Relaxed structures from a DFT study of Mg on Hf's site next to Zr on Hf's site in HfO2 (P21/c)

They can include metastable forms, forms that only their symmetry keeps from distorting, and reference structures, such as a clean host or a free molecule. Many lattices were held, and may come from another functional. Learned potentials proposed many of the starting structures, and made any amorphous part.

A supercell with the defect (46 Hf, 1 Mg, 96 O and 1 Zr atoms), relaxed in r2SCAN:
144
Lattice="-4.2489 10.3633 -5.2169 4.2489 10.3633 5.2169 11.0918 -5.1816 -5.2374" pbc="T T T"
Mg 7.664 5.175 -8.951
O 6.172 6.52 -7.884
O 6.662 9.065 -7.751
O 6.614 3.818 -7.713
O 8.772 6.464 -7.442
O 8.487 0.913 -7.057
O 8.483 11.271 -7.061
O 3.363 6.067 -7.04
Hf 5.097 4.979 -6.77
Hf 5.071 10.151 -6.769
Hf 7.249 7.604 -6.355
Hf 7.273 2.384 -6.328
Hf 2.185 7.561 -6.317
O 9.032 -1.711 -6.028
O 3.89 3.486 -6.002
O 8.944 3.579 -5.995
O -1.212 8.647 -6.02
O 3.903 8.653 -6.018
O 8.968 8.726 -6.002
O 10.927 -3.878 -5.386
O 10.837 1.262 -5.355
O 10.869 6.434 -5.367
O 5.729 1.257 -5.344
O 0.634 6.435 -5.346
O 5.732 6.452 -5.319
O 0.597 11.631 -5.314
O 5.725 11.614 -5.349
O 10.838 11.605 -5.344
O 6.206 3.928 -5.101
O 1.108 9.112 -5.111
O 6.235 9.087 -5.139
O 8.147 6.722 -4.654
O 8.06 1.701 -4.451
O 2.943 6.885 -4.411
O 2.948 12.073 -4.439
O 8.06 12.05 -4.45
Hf 9.768 7.969 -4.183
Hf 9.824 -2.429 -4.135
Hf 4.646 2.802 -4.134
Hf 9.753 2.821 -4.147
Hf -0.484 7.997 -4.135
Hf 4.656 7.972 -4.135
Hf 4.657 13.176 -4.14
Hf 9.769 13.185 -4.146
Hf -0.416 13.188 -4.034
Hf 6.883 0.209 -3.713
Hf 11.984 0.231 -3.721
Hf 1.753 5.403 -3.709
Hf 6.866 5.391 -3.716
Hf 11.989 5.392 -3.716
Hf 1.793 10.572 -3.713
Hf 6.88 10.576 -3.715
Hf 11.969 10.577 -3.723
Hf 6.873 15.768 -3.71
O -2.234 12.034 -3.647
O 8.59 -0.903 -3.427
O 8.549 4.264 -3.379
O -1.64 9.423 -3.361
O 8.547 9.403 -3.396
O 3.496 9.483 -3.421
O 3.461 14.66 -3.412
O 8.559 14.654 -3.411
O 3.427 4.247 -3.349
O 10.418 6.509 -2.752
O 5.299 1.329 -2.724
O 10.407 1.347 -2.745
O 0.197 6.515 -2.728
O 5.282 6.481 -2.714
O 0.292 11.702 -2.723
O 5.316 11.688 -2.742
O 10.402 11.672 -2.745
O 5.297 16.882 -2.739
O 5.786 -1.33 -2.503
O 5.771 3.848 -2.485
O 0.647 3.851 -2.524
O 10.892 3.861 -2.517
O 0.725 9.027 -2.494
O 5.8 9.007 -2.516
O 10.904 9.022 -2.516
O 0.674 14.216 -2.483
O 5.784 14.209 -2.508
O 7.66 6.131 -1.891
O 7.62 0.888 -1.829
O 2.486 6.007 -1.782
O 12.748 6.07 -1.838
O 2.549 11.236 -1.81
O 7.633 11.246 -1.838
O 2.51 16.432 -1.821
O 2.466 0.882 -1.74
Zr -0.85 10.102 -1.583
Hf 4.207 -0.206 -1.512
Hf 4.187 4.917 -1.487
Hf -0.924 4.984 -1.52
Hf 9.334 4.972 -1.538
Hf 4.242 10.143 -1.531
Hf 9.336 10.13 -1.54
Hf -0.91 15.349 -1.509
Hf 4.224 15.34 -1.535
Hf 1.226 2.419 -1.187
Hf 6.431 2.374 -1.092
Hf 11.542 2.38 -1.103
Hf 1.339 7.544 -1.083
Hf 6.432 7.549 -1.097
Hf 11.569 7.555 -1.106
Hf 1.345 12.72 -1.087
Hf 6.449 12.739 -1.1
Hf 1.306 17.938 -1.076
O 8.126 3.5 -0.795
O 13.222 3.501 -0.809
O 3.058 8.633 -0.816
O 8.132 8.672 -0.781
O 3.039 13.841 -0.81
O 2.973 3.359 -0.672
O 4.868 6.426 -0.116
O 9.994 6.45 -0.13
O 4.882 11.621 -0.132
O 0.273 3.924 0.103
O 5.338 3.92 0.127
O 10.458 3.927 0.098
O 0.25 9.081 0.11
O 5.365 9.106 0.109
O 10.474 9.105 0.099
O 0.235 14.267 0.114
O 5.359 14.29 0.105
O 0.196 19.425 0.072
O 2.075 6.906 0.797
O 7.201 6.88 0.774
O 12.336 6.873 0.774
O 2.084 12.066 0.788
O 7.189 12.063 0.798
O 2.074 17.234 0.781
Hf 3.791 7.995 1.087
Hf 8.903 8.002 1.079
Hf 3.775 13.179 1.054
Hf 6.012 5.416 1.528
Hf 6.003 10.573 1.519
O 2.632 4.351 1.812
O 2.61 9.481 1.815
O 7.713 9.492 1.824
O 2.593 14.666 1.809
O 4.44 6.533 2.5
O 4.43 11.705 2.452
O 4.929 9.046 2.709
Hf 3.372 10.144 3.721
